{"compound": "Tl2BaCd2Se4", "space_group": "C2/m", "method": "DFT-PBEsol", "bulk modulus [GPa]": 21}
{"compound": "AlSc2InN4", "space_group": "P2/m", "method": "DFT-PBEsol", "bulk modulus [GPa]": 212}
{"compound": "Ni6CuAgGa4", "space_group": "I4/mmm", "method": "DFT (r2SCAN)", "bulk modulus [GPa]": 170}
{"compound": "Ca2LaPt2PdGe3", "space_group": "Amm2", "system": "constrained to the Ca2LaPt2PdSn3 lattice", "method": "DFT-PBEsol", "bulk modulus [GPa]": 45}
{"compound": "Ti3Co13", "space_group": "P-6m2", "method": "EAM (force field)", "bulk modulus [GPa]": 161}
{"compound": "Mo2TiN", "space_group": "P6_3/mmc", "method": "SevenNet-0 (machine-learned potential)", "bulk modulus [GPa]": 240}
{"compound": "CoPt4Zn", "space_group": "P4/mmm", "method": "rVV10", "bulk modulus [GPa]": 202}
{"compound": "Sc2AlCo3", "space_group": "R-3m", "system": "constrained to the Sc2FeCo3 lattice", "method": "SevenNet-l3i5 (machine-learned potential)", "bulk modulus [GPa]": 156}
{"compound": "ZnHg3TeSe3", "space_group": "Cm", "method": "PET-OMat-S+D3(BJ) (machine-learned potential)", "bulk modulus [GPa]": 46}
{"compound": "Au2AgCu2Ga2", "space_group": "C2/m", "method": "PET-OMAD-S (machine-learned potential)", "bulk modulus [GPa]": 118}
{"compound": "K2AlInSb2", "space_group": "Cm", "method": "DFT (r2SCAN)", "bulk modulus [GPa]": 24}
{"compound": "TaW2Ge", "space_group": "Ama2", "method": "SevenNet-0 (machine-learned potential)", "bulk modulus [GPa]": 263}
{"compound": "TaAg3", "space_group": "Fm-3m", "method": "hybrid DFT (HSE06)", "bulk modulus [GPa]": 145}
{"compound": "MgCd5Se2Te4", "space_group": "P3m1", "method": "DFT (r2SCAN)", "bulk modulus [GPa]": 43}
{"compound": "A15 Ti3Ir", "space_group": "Pm-3n", "method": "GAM", "remark": "doubtful: the cell is unstable against strain in DFT", "bulk modulus [GPa]": 157}
{"compound": "YSc4Ir5", "space_group": "P4/mmm", "method": "DFT-PBEsol", "bulk modulus [GPa]": 175}